Calculated properties

substrate-free film with 5 layers of cations cut parallel to (010) from a theta-phase Al₂O₃ crystal (C2/m), indexed on a 11.8 × 2.9 × 5.6 Å cell, bare
functional: LDA on r2SCAN+rVV10 geometries
remark: not checked against measurements
energy of the crystal that it was cut from relative to the bulk α (corundum, R-3c) phase: 127.8 meV per cation